## amorphous indium gallium zinc oxide with an atomic ratio of In:Ga:Zn = 1:4:1, O atom (bonded to 3 Ga at 1.80 to 2.08 Å), pristine, quenched model 7
HSE06 on r2SCAN geometries results
remark: such values missed their lab check; a learned potential made the glass
NQCC C_Q for ¹⁷O: 4.61 MHz

## amorphous Ga-Zn-O with Ga:Zn = 1:1, O atom (bonded to 2 Ga and 1 Zn; 3.22 Å from the defect) at an O vacancy (charge 0; the missing O was bonded to 2 Ga and 2 Zn; nearest metals Ga at 1.2 Å, Ga at 1.6 Å, Zn at 2.4 Å, Zn at 2.4 Å and Zn at 3.4 Å)
r2SCAN meta-GGA results
remark: not checked against measurements; a learned potential made the glass; with the core hole its sign may differ
initial-state chemical shift of the O 1s binding energy from its mean in the defect-free film: -0.08 eV
ΔEB(O 1s, initial state) with respect to the same site in the defect-free cell: -0.20 eV

## dangling bond on a Ge atom back-bonded to two Ge and one Si, near the interface between SiO2 and unstrained Si0.25Ge0.75(001), 0.5 Å into the Si0.25Ge0.75 from interface 2, total charge 0, reaction: Ge• + HCl → Ge-Cl + H
HSE06 hybrid DFT results
remark: one path at one site in one model; the released atom ends up bonded, not free; an end point may not be fully relaxed; more than one step, with one saddle converged; not checked against measurements
reverse energy barrier: 1.10 eV

## amorphous indium gallium zinc oxide with an atomic ratio of In:Ga:Zn = 2:1:3, In atom (with a share of the trapped electrons; neighbours O at 2.16, 2.20, 2.25 and 2.29 Å; nearest metal Ga at 2.70 Å; 5.56 Å from the defect) at an O vacancy holding one H (charge -1; as H on metal; the missing O was bonded to 2 In, 1 Ga and 1 Zn; nearest metals In at 2.0 Å, In at 2.2 Å, Zn at 2.5 Å, Ga at 3.0 Å and Zn at 3.1 Å)
HSE06 ΔSCF on r2SCAN geometries results
remark: not checked against measurements; a learned potential made the glass; metals trap two of the electrons, and in HSE06 such forms are almost never as stable as charge +1; without the cell's charged background, about 0.2 eV higher per unit of positive charge
EB(In 3d) − ⟨EB(In 3d, defect-free film)⟩: -0.40 eV

## the reaction SiBr2CH3* → CH3* + SiBr2* on Si-terminated hexagonal MoSi2(10-11)
optB88-vdW//rev-vdW-DF2 results
remark: the same calculation in rev-vdW-DF2 missed its lab check; only an estimate, as no saddle converged
transition-state energy relative to the adsorbed reactant: 0.74 eV

## N/NbSi2(10-12) (Si-terminated surface), nitrogen in the energetically favored site, area density 1.0 nm⁻²
rev-vdW-DF2 results
maximal displacement magnitude among host atoms: 0.75 Å
host-lattice strain energy: 0.56 eV

## one O atom on an unsupported h-BN monolayer with a 21.8° misorientation tilt boundary of five- and seven-membered rings bearing B–B bonds, upper-side approach, landing configuration, relaxed defect asymmetric between its two faces
r2SCAN+rVV10 results
vertical height above the monolayer's mid-plane: 1.24 Å
partial charge on O (Bader): -1.61 e
local moment of O in the PAW sphere: 0.00 Bohr magnetons
distance from the guest O to the nearest B atom in the sheet: 1.38 Å
largest atomic shift in the 2D host lattice: 0.52 Å
magnetic moment from the integrated net spin density: 0.00 Bohr magnetons

## gaseous Hf(OMe)4(OMe2), name: (dimethyl ether)tetramethoxohafnium
binary-encounter-Bethe (BEB) theory on Hartree-Fock orbitals with an ωB97M-V threshold results
remark: not checked against measurements
maximum total electron-impact ionization cross section: 28.9 Å²
E(σ_max) for electron-impact ionization: 84 eV

## Hf_Zn point defect close to the interface of amorphous HfO2 on amorphous InGaZn4O7, 2.1 Å into the amorphous InGaZn4O7 from interface 1, at a site bonded to 4 O, Fermi level at the VBM of amorphous InGaZn4O7, against hcp Hf and hcp Zn
r2SCAN meta-GGA results
remark: one site in one model; not converged with the cell's size; not checked against measurements
formation energy of the defect with charge q = +2: -9.06 eV

## clean 2×1-reconstructed Ge(001) surface, band of the Si-C stretch of CH3 bonded to Si (mixed with the wag of SiH2 bonded to C and Ge; one mode per cell) at the reacting site after the step SiH3CH3(g) → SiH2CH3* + H* (at the two atoms of one dimer (bare Ge and bare Ge)), in-plane cell area of 2.6 nm²
rev-vdW-DF2 results
remark: not checked against measurements; the product may have lower forms
IR intensity per cell with the field normal to the surface: 13 km/mol

## Ge–Ge scission by HF in aqueous media (germanium modeled as the Ge(OH)2F–GeH3 cluster), 3 added explicit waters, c(etchant) = 1 mol/L, along the associative path
ωB97M-V/C-PCM//B3LYP-D4 results
remark: this method missed its lab check; the change with temperature is unreliable; ωB97M-V's barriers for Ge and SiGe are far above those from measured etch rates
log10 of the per-bond transition state theory rate in s⁻¹ at 80 °C in 1 M etchant: -14.8

## amorphous In-Ga-O with In:Ga = 1:2, Ga atom (bonded to 5 O; 3.92 Å from the defect) (the higher in coupling of 2 such) at an O vacancy holding one H (charge +1; as H on metal; the missing O was bonded to 3 In and 1 Ga; nearest metals Ga at 1.9 Å, In at 2.1 Å, In at 2.3 Å, In at 2.7 Å and In at 3.6 Å)
LAK on r2SCAN geometries results
remark: such values missed their lab check; a learned potential made the glass
⁷¹Ga NMR quadrupolar coupling parameter C_Q: -11.6 MHz

## the reaction Co(CH2CHCH2)(CO)3* + H* → Co(CO)3* + CH3CHCH2* on Co/Si-terminated CoSi2(110)
harmonic transition-state theory on rev-vdW-DF2 results
remark: this method missed its lab check on barriers; an adsorbed state has a lower form, perhaps behind a barrier; the path may rise further; only an estimate, as no saddle converged
lg(kf/s⁻¹) at 200 °C, site-normalised, unit coverages: 8.8
lg(kf/s⁻¹) at 300 °C, site-normalised, unit coverages: 9.3
lg(kf/s⁻¹) at 400 °C, site-normalised, unit coverages: 9.7

## oxygen interstitial (O_i) in a-In-Ga-Zn-O with In:Ga:Zn = 4:2:3, averaged across sites
HSE06 (relaxed in HSE06) results
remark: a learned potential made the glass; not checked against measurements; it may sooner change its charge at some sites; a lower hop is often missed; the sites that gave a value needn't be typical
lowest single-hop barrier (charge -2, the spare oxide ion moves on): 0.64 eV

## amorphous Ga-Zn-O with Ga:Zn = 1:5, Zn atom (bonded to 4 O; 2.44 Å from the defect) at interstitial H (charge +1; as a hydroxyl; nearest metals Ga at 2.4 Å, Zn at 2.4 Å, Zn at 2.5 Å, Ga at 2.6 Å and Zn at 2.7 Å)
LAK on r2SCAN geometries results
remark: such values missed their lab check; a learned potential made the glass
nuclear quadrupole coupling constant C_Q of ⁶⁷Zn: -28.2 MHz

## reaction Ta((CH3)3CN)(N(CH3)2)2* → Ta((CH3)3CN)(N(CH3)2)* + N(CH3)2* on N-terminated ε-TaN(10-11)
r2SCAN+rVV10//rev-vdW-DF2 results
remark: this method puts whole depositions too far uphill
ΔE_rxn (species adsorbed separately): 0.00 eV